The (010) surface plane of scrutinyite (PbO2) (11.9 Å thick) was studied in DFT-LDA, where its electron affinity equals 7.15 eV. Within r2SCAN meta-GGA, Ru replacing Co (RuCo) in Al3PtCo2Zr3 (P-62m, hexagonal) (site fraction 1/6) is found to have a density of states within about 0.4 eV of the Fermi level of 0.556 states/eV per atom. Sc8Te (P-62m, hexagonal) was studied in vdW-DF2, where its density of states within about 0.2 eV of the Fermi level equals 1.222 states/eV per atom. Within optPBE-vdW, a neutral Ir vacancy (site 4 of 4) in Nb2Ir9Rh (P4/mmm) (48-atom cell, from the pure elements) (remark: doubtful: it includes the strain energy of another functional's geometry) is found to have a defect formation energy of 2.01 eV. LaTiP2O8 (C2) was studied in HISS, where its computed gap between filled and empty levels equals 4.716 eV and its largest spin moment on one atom equals 0.767 μB. RbSn2Cl5 (I4/mcm) was studied in GGA-PBEsol, where its bulk modulus equals 16 GPa. Within PET-OMAD-S (machine-learned potential), a neutral W-on-Mo antisite in W2MoGe2Si4 (I4mm) (36-atom cell, from the pure elements) is found to have a defect formation energy of 0.52 eV. VGdO4 (I41/a, tetragonal) was studied in r2SCAN meta-GGA, where its largest spin moment on one atom equals 6.751 μB. Within SevenNet-0 (machine-learned potential), Pb3BaSe3S (I4/mmm, tetragonal) (remark: doubtful: the cell and its end members may not have kept one structure) is found to have an energy of mixing from BaPb3S4 and BaPb3Se4 in the P4/mmm structure of 12.30 meV/atom. In experiments on bulk NiTi (martensite, P21/m), the band gap is 0 eV (metallic, no gap). Within HSE06 hybrid DFT, the (001) surface of NiTi (P21/m) (4.6 Å film) is found to have a computed band gap of 0.00 eV. Sb substituting for Pd in TiPdGe (P-62m) (1 in 9) was studied in GGA-PBEsol, where its substitution energy equals 2.62 eV. InAl3Se4 (Cm, monoclinic) was studied in HSE06+D3, where its energy of mixing from InSe and AlSe in the P63/mmc structure equals 6.139 meV/atom.